{"formula": "CsPb2NpO6", "sg": "R3", "xc": "r2SCAN shifted to the HSE06 gap + spin-orbit coupling", "refractive index at long wavelengths": 2.15, "electronic permittivity": 4.64, "refractive index at 589 nm": 2.41, "birefringence at long wavelengths": 0.130, "birefringence at 589 nm": 0.162, "onset of direct absorption at 1 per μm [eV]": 2.12}
{"formula": "La2FeO5", "sg": "Pnma", "xc": "r2SCAN+U", "formation energy [eV/atom]": -2.91}
{"formula": "C13H9CoN5O5", "sg": "C2/c", "xc": "r2SCAN+rVV10", "mean field temperature [K]": 3.3, "Curie Weiss temperature [K]": 3.3, "magnon bandwidth [meV]": 1.2}
{"formula": "K2Bi(IO3)5", "sg": "Aem2", "xc": "r2SCAN shifted to the HSE06 gap + spin-orbit coupling", "onset of direct absorption at 1 per μm [eV]": 4.08, "computed onset above band gap [eV]": 0.12, "onset of direct absorption at 10 per μm [eV]": 4.39, "direct absorption at 589 nm [per μm]": 0.00, "efficiency of an ideal solar cell 0.5 μm thick by direct absorption [%]": 0.0}
{"formula": "Hf4AlC2S", "sg": "P-6m2", "xc": "r2SCAN", "resistivity times mean free path along worst axis [×10⁻¹⁶ Ω m²]": 67.5}
{"formula": "Y5CN4", "sg": "R-3m", "xc": "r2SCAN", "bulk modulus [GPa]": 159}
{"formula": "Cd2Cr2O7", "sg": "P-1", "xc": "r2SCAN+U", "volume [Å³/atom]": 12.8}
{"formula": "TmNi2Al3", "sg": "P6/mmm", "xc": "r2SCAN", "interband ε2 (3 eV)": 12, "interband ε2 (5 eV)": 8.4}
{"formula": "Li3LaP2", "sg": "P-3m1", "xc": "r2SCAN", "mean electron effective mass [m_e]": 0.38}
{"formula": "La2RuSi3", "sg": "Fmmm", "xc": "r2SCAN", "field gradient Vzz (Ru) [×10²¹ V/m²]": 15.6, "field gradient's asymmetry (Ru)": 0.16, "quadrupole coupling size (Ru) [MHz]": 173, "highest NQR line (Ru) [MHz]": 51.7}
{"formula": "GeWO4", "sg": "C2/c", "xc": "r2SCAN+U", "field gradient Vzz (Ge) [×10²¹ V/m²]": 11.8, "field gradient's asymmetry (Ge)": 0.51, "quadrupole coupling size (Ge) [MHz]": 56.1, "highest NQR line (Ge) [MHz]": 9.15, "field gradient Vzz (W) [×10²¹ V/m²]": -19.2, "field gradient's asymmetry (W)": 0.66}
{"formula": "LaMg2H7", "sg": "P41212", "xc": "r2SCAN + spin-orbit coupling", "r2SCAN gap with the coupling [eV]": 2.96}
{"formula": "CsMgBr3", "sg": "P63/mmc", "xc": "r2SCAN+rVV10", "bulk modulus [GPa]": 18}
{"formula": "Mg6In5Sn", "sg": "Immm", "xc": "r2SCAN", "electrons per atom (filled shells, In 5s)": 1.5, "band centre from the Fermi level (filled shells, In 5s) [eV]": -5.44, "electrons per atom (filled shells, In 5p)": 2.8, "band centre from the Fermi level (filled shells, In 5p) [eV]": -3.05, "electrons per atom (filled shells, Sn 5s)": 1.7, "band centre from the Fermi level (filled shells, Sn 5s) [eV]": -7.22}
{"formula": "simple hexagonal Sn", "xc": "r2SCAN", "width of hyperbolic range [eV]": 0.00, "mean interband ε2 from 800 to 2500 nm": 22}
{"formula": "Tl2SrPbO6", "sg": "R3", "xc": "r2SCAN", "formation energy [eV/atom]": -1.32}
{"formula": "YAlSe3", "sg": "Pm", "xc": "r2SCAN+rVV10", "mean Bader charge (Y) [e]": 1.96, "mean Bader charge (Al) [e]": 2.22, "mean Bader charge (Se) [e]": -1.39}
{"formula": "CuNb2O6", "sg": "C2/m", "xc": "r2SCAN+U", "quadrupole coupling size (Nb) [MHz]": 56.6, "highest NQR line (Nb) [MHz]": 9.05}
{"formula": "Zr6Ni16Si7", "sg": "Fm-3m", "xc": "r2SCAN", "bulk modulus [GPa]": 205}
{"formula": "HfCo6As4", "sg": "P-6m2", "xc": "r2SCAN", "states at Fermi level with spin-orbit coupling [per eV per atom]": 0.33}
{"formula": "La4Zn2GaAl", "sg": "R-3m", "xc": "r2SCAN", "permittivity at 633 nm (ε1)": -2.5, "permittivity at 633 nm (ε2)": 24}
{"formula": "FeNi2", "sg": "I4/mmm", "xc": "r2SCAN", "formation energy [eV/atom]": -0.07}
{"formula": "TlOs(SO4)2", "sg": "C2/m", "xc": "HSE06", "sizes of the largest moments within atomic spheres (Os) [μB]": 0.55}
{"formula": "Na2Sc2ThTe6", "sg": "C2/m", "xc": "r2SCAN+rVV10", "hole mass (at 2° from a) [m_e]": 0.32, "hole mass (along b) [m_e]": 0.53, "hole mass (at 2° from the normal to the ab plane) [m_e]": 5.0}
{"formula": "CaMg2Ni2", "sg": "I4/mmm", "xc": "r2SCAN", "absorption of a small sphere in water (400 to 700 nm) [μm²/μm³]": 16, "absorption of a small sphere in water (700 to 1350 nm) [μm²/μm³]": 4.6}
{"formula": "La3RuPt2Sn3", "sg": "P-62m", "xc": "r2SCAN", "nearest neighbours (Ru–Sn) [Å]": 2.80, "nearest neighbours (Pt–Sn) [Å]": 2.95, "nearest neighbours (La–Pt) [Å]": 3.12}
{"formula": "CaFeO3", "sg": "R-3c", "xc": "r2SCAN+U", "computed band gap [eV]": 0.00}
{"formula": "Y8Te4Se3S", "sg": "R-3m", "xc": "r2SCAN+rVV10", "elastic constant (C11) [GPa]": 120, "elastic constant (C12) [GPa]": 49.6, "elastic constant (C13) [GPa]": 57.0, "elastic constant (C33) [GPa]": 115, "elastic constant (C44) [GPa]": 58.2, "elastic constant (C14) [GPa]": -27.5}
{"formula": "Zr2AuZn2", "sg": "P4/mbm", "xc": "r2SCAN", "states at Fermi level with spin-orbit coupling [per eV per atom]": 0.54}
{"formula": "BaPb3S4", "sg": "Cmmm", "xc": "r2SCAN+rVV10", "electron density of states mass [m_e]": 0.33, "effective density of conduction states at 300 K [per cm³]": 4.7e+18, "distance to the next conduction band [eV]": 0.30, "hole mass [m_e]": 0.20, "hole density of states mass [m_e]": 0.28, "effective density of valence states at 300 K [per cm³]": 3.7e+18}
{"formula": "SrAu10Sn", "sg": "Pmmm", "xc": "r2SCAN", "field gradient Vzz (Sr) [×10²¹ V/m²]": 4.29, "field gradient's asymmetry (Sr)": 0.30, "quadrupole coupling size (Sr) [MHz]": 31.7, "highest NQR line (Sr) [MHz]": 5.24, "field gradient Vzz (Sn) [×10²¹ V/m²]": 10.0, "field gradient's asymmetry (Sn)": 0.50}
{"formula": "Tl3Ge2Br2Cl5", "sg": "I4/mmm", "xc": "r2SCAN+rVV10", "mean electron effective mass [m_e]": 0.30}